First-principles data

Compound	Symmetry	System	Theory	Remark	Result
zinc interstitial in hydrogenated SiCN glass, 39 at.% hydrogen	-	+1 charge state, Fermi level at the middle of the gap, averaged over supercells using the most stable site in each	HSE06 on r²SCAN geometries	not checked against measurements; the glass is a bond-switching model	solution energy with a gas-phase Zn atom as reference 0.98 eV
YNiB4	I4/mmm	r2SCAN structure	LAK	-	product of bulk resistivity and electron mean free path for current along a, with constant mean free path 23.4 ×10⁻¹⁶ Ω m²; ρλ along the c axis at constant λ 21.5 ×10⁻¹⁶ Ω m²; ρλ (constant λ, from direction-averaged σ) 22.7 ×10⁻¹⁶ Ω m²
amorphous InGaZnO4 of low density (5.24 g/cm³)	-	Ga atom (neighbours O at 1.81, 1.82 and 1.82 Å; H at 1.72 Å; nearest metal Ga at 3.22 Å; 1.72 Å from the defect) at an O vacancy holding two H (charge +2; as one H on metal and a hydroxyl; the missing O was bonded to 2 Ga and 2 Zn; nearest metals Ga at 1.8 Å, Ga at 1.9 Å, Zn at 2.6 Å, Zn at 3.4 Å and Zn at 3.6 Å)	r2SCAN meta-GGA	not checked against measurements; a learned potential made the glass; includes a lasting rearrangement of the glass; without the cell's charged background, about 0.2 eV higher per unit of positive charge; with the core hole its sign may differ	Ga 1s binding energy shift in the initial-state approximation, relative to the Ga mean in the pristine film 0.40 eV; initial-state Ga 1s core-level shift (CLS) from the same atom's binding energy in the pristine structure 0.41 eV
pristine C54 TiSi₂(001)	-	Mo atom (in ClMoO2; bonded to 2 O and Cl, and to 2 Si and Ti of the surface) of reacted MoO2Cl2 (split into ClMoO2 (on Si and Ti) and Cl (on Ti)), surface coverage 0.64 nm⁻²	r²SCAN ΔSCF on r²SCAN+rVV10 geometries	not checked against measurements; the thin slab distorts; the surface is metastable, as it has a lower form; other products may be lower; less sure for a transition metal in a compound	Mo 3d5/2 core-level shift relative to Mo bonded to 2 O and 2 Cl in gas-phase MoO₂Cl₂ after adding the work function of the adsorbate-free surface -7.24 eV; initial-state Mo 3d5/2 binding-energy shift vs. Mo bound to 2 O and 2 Cl in MoO₂Cl₂(g), with the adsorbate-free surface's work function added -3.15 eV; final-state (screening) part of the Mo 3d5/2 shift (relative to Mo bonded to 2 O and 2 Cl in gaseous MoO2Cl2, after adding the adsorbate-free surface's work function) -4.09 eV